Calculations on a Ga_Zn center in Cu3Zn [I4/mmm, no. 139] (1 of 9 replaced) with PBEsol yield a density of states within about 0.4 eV of the Fermi energy of 0.288 states/eV per atom.
With PBEsol, we obtain for a Mn_Cu center in Hf4Ir3Cu [Pmm2, no. 25] (1 of 4 replaced) a density of states within about 0.4 eV of the Fermi energy of 0.659 states/eV per atom.